Simulation summary

Calculations on tetragonal TaHf2Ge2 (space group #127) with r2SCAN yield a formation energy of -0.70 eV/atom.
Calculations on thortveitite-type In2Ge2O7 (space group #12) with HSE06 yield a formation energy of -1.69 eV/atom.
With r2SCAN, we obtain for Mg3RuO6 (space group R-3) a formation energy of -2.12 eV/atom.
With r2SCAN, we obtain for monoclinic AgLi4F5 (space group #12) a formation energy of -2.72 eV/atom.
With r2SCAN, we obtain for MgTiF6 (space group R-3) a formation energy of -3.77 eV/atom.
Calculations on orthorhombic K2SiAs2 (space group #72) with r2SCAN yield a formation energy of -0.59 eV/atom.
Calculations on rhombohedral Mn3Mg8O11 (space group #166) with r2SCAN+U yield a formation energy of -2.74 eV/atom.
With r2SCAN, we obtain for trigonal Fe5Ge (space group #164) a formation energy of -0.05 eV/atom.
Calculations on Cs2RuO4 (space group Pnma) with r2SCAN yield a formation energy of -1.50 eV/atom.
With r2SCAN+rVV10, we obtain for suolunite (Ca2Si2O5(OH)2·H2O) (space group Fdd2) a formation energy of -2.48 eV/atom.
With r2SCAN+U, we obtain for rhombohedral InFeF6 (space group #148) a formation energy of -2.72 eV/atom.
Calculations on triclinic RbH3P2O6 (space group #2) with r2SCAN+rVV10 yield a formation energy of -1.83 eV/atom.
With r2SCAN, we obtain for monoclinic RuNdCa2O6 (space group #7) a formation energy of -2.71 eV/atom.
Calculations on SrZn2As2 (space group P-3m1) with r2SCAN yield a formation energy of -0.81 eV/atom.
With r2SCAN, we obtain for Ba3CrO6 (space group Cmc21) a formation energy of -2.64 eV/atom.
With r2SCAN, we obtain for rhombohedral ScNi2BiO6 (space group #146) a formation energy of -1.76 eV/atom.